Computed values

formula; system; method; remark; quadrupole coupling eQVzz/h of ²⁷Al [MHz]; net spin on the atom (in its Voronoi cell) [electrons]
α-alumina; H–vacancy defect pair (Hᵢ–Va_Al), charge 0, spin 1, about C1 symmetry, nucleus: Al with 6 O at 1.83 to 1.96 Å, 1.87 Å from the atom with the most spin; PBEsol on HSE06 geometries; the ground state is unsure; -2.08; -0.004
AlN (aluminum nitride); substitutional P impurity at the Al site (P_Al), charge +1, spin 1/2, about Cs symmetry, nucleus: Al with 4 N at 1.87 to 1.93 Å, 3.18 Å from the atom with the most spin; DD-PBE0 on HSE06 geometries; this charge is never the stable one; 4.29; 0.026